First-principles data

crystal & system & theory & remark & s-orbital spin population in the atom's PAW sphere [electrons] & p-orbital spin population in the atom's PAW sphere [electrons] & d component of the site-projected spin magnetisation (PAW sphere) [electrons] \\
\hline
low-density non-crystalline InGaZnO4 (mass density 5.24 g/cm³) & In atom (neighbours O at 2.07, 2.07, 2.11, 2.12 and 2.32 Å; nearest metal Zn at 2.96 Å; 5.73 Å from the defect) at an O vacancy holding one H (charge 0; as H on metal; the missing O was bonded to 2 In and 2 Zn; nearest metals In at 2.1 Å, Zn at 2.4 Å, In at 2.4 Å, Zn at 2.6 Å and Ga at 4.1 Å) & LAK on r2SCAN geometries & a learned potential made the glass; this form is never the stable one in HSE06 & 0.003 & 0.001 & 0.001 \\